Hf0.5Zr0.5O2/SiO2/Si(001), interstitial H (charge -1; 4.4 Å into the amorphous Hf0.5Zr0.5O2 from the SiO2/Hf0.5Zr0.5O2 interface nearest the channel's lower face; nearest its centre are H at 0.0 Å, Hf at 2.0 Å and Hf at 2.1 Å) in a stack by PBEsol on HSE06 geometries (remark: atoms' shifts narrowly missed their lab check; one small model of the interface; includes a wider rearrangement of the stack) -> defect-induced initial-state ΔE_B(Hf 4f) for one atom at a distance of 2.0 Å from the defect center -0.35 eV, defect-induced initial-state ΔE_B(Hf 4f) for one atom at a distance of 2.1 Å from the defect center -0.04 eV, defect-induced initial-state ΔE_B(O 1s) for one atom at a distance of 2.2 Å from the defect center -0.35 eV, defect-induced initial-state ΔE_B(O 1s) for one atom at a distance of 2.3 Å from the defect center -0.15 eV, defect-induced initial-state ΔE_B(Zr 3d) for one atom at a distance of 2.3 Å from the defect center -0.22 eV, defect-induced initial-state ΔE_B(O 1s) for one atom at a distance of 2.5 Å from the defect center -0.43 eV
amorphous HfO2 between Ti3AlC(001) electrodes, O vacancy (3.8 Å into the amorphous HfO2 from the electrode's outer plane; nearest its centre are Hf at 2.0 Å, Hf at 2.0 Å and Hf at 2.4 Å) in a stack by PBEsol on r2SCAN geometries (remark: atoms' shifts narrowly missed their lab check; one small model of the interface; the stack's own moments are left out) -> defect-induced ΔE_B(Hf 4f) (initial state, one atom 2.0 Å from the defect center, lower of 2 distinct values there) -0.17 eV, defect-induced initial-state Hf 4f binding-energy shift for one atom 2.0 Å from the defect center (higher-valued of 2 site types at that distance) 0.12 eV, defect-induced initial-state ΔE_B(Hf 4f) for one atom at a distance of 2.4 Å from the defect center -0.22 eV, defect-induced initial-state ΔE_B(Hf 4f) for one atom at a distance of 2.5 Å from the defect center -0.20 eV, mean defect-induced chemical shift of the oxygen 1s binding energy (initial state, 2 atoms at 2.5 Å from the defect centre) 0.05 eV, defect-induced initial-state ΔE_B(O 1s) for one atom at a distance of 2.6 Å from the defect center 0.08 eV
slab of orthorhombic Hf0.5Zr0.5O2 between the (001) faces of two tungsten electrodes, with a further 6.0 O atoms per square nanometre, N on O's site (1.3 Å outside the electrode's outer plane that the polarization points away from; nearest its centre are N at 0.0 Å, W at 1.9 Å and W at 2.1 Å) in a stack by PBEsol on r2SCAN geometries (remark: atoms' shifts narrowly missed their lab check; one small model of the interface; the stack has a lower, rebuilt form) -> defect-induced initial-state ΔE_B(Hf 4f) for one atom at a distance of 3.6 Å from the defect center -0.03 eV, mean defect-induced chemical shift of the oxygen 1s binding energy (initial state, 2 atoms at 3.6 Å from the defect centre) -0.02 eV
amorphous HfO2 film on amorphous In3GaZn2O8, interstitial H (charge +1; 5.6 Å into the amorphous HfO2 from the interface; nearest its centre are H at 0.0 Å, O at 1.0 Å and O at 1.8 Å) in a stack by PBEsol on HSE06 geometries (remark: atoms' shifts narrowly missed their lab check; one small model of the interface) -> defect-induced initial-state ΔE_B(Hf 4f) for one atom at a distance of 3.2 Å from the defect center 0.16 eV, defect-induced initial-state ΔE_B(Hf 4f) for one atom at a distance of 3.3 Å from the defect center 0.25 eV, defect-induced ΔE_B(O 1s) (initial state, one atom 3.4 Å from the defect center, lower of 2 distinct values there) 0.14 eV, defect-induced initial-state O 1s binding-energy shift for one atom 3.4 Å from the defect center (higher-valued of 2 site types at that distance) 0.31 eV
orthorhombic Hf0.5Zr0.5O2(100)/amorphous SiO2 stack, O vacancy with added F (charge -1; 0.7 Å into the orthorhombic Hf0.5Zr0.5O2 from the interface; nearest its centre are F at 0.0 Å, Hf at 2.1 Å and Zr at 2.2 Å) in a stack by PBEsol on HSE06 geometries (remark: atoms' shifts narrowly missed their lab check; one small model of the interface; the alloy is an ordered stand-in) -> defect-induced initial-state ΔE_B(Hf 4f) for one atom at a distance of 2.1 Å from the defect center 0.27 eV, defect-induced initial-state ΔE_B(Zr 3d) for one atom at a distance of 2.2 Å from the defect center -0.65 eV, defect-induced ΔE_B(O 1s) (initial state, one atom 2.6 Å from the defect center, lower of 2 distinct values there) -0.27 eV, defect-induced initial-state O 1s binding-energy shift for one atom 2.6 Å from the defect center (higher-valued of 2 site types at that distance) -0.10 eV, defect-induced ΔE_B(O 1s) (initial state, one atom 2.7 Å from the defect center, lower of 2 distinct values there) -0.13 eV, defect-induced initial-state O 1s binding-energy shift for one atom 2.7 Å from the defect center (higher-valued of 2 site types at that distance) -0.06 eV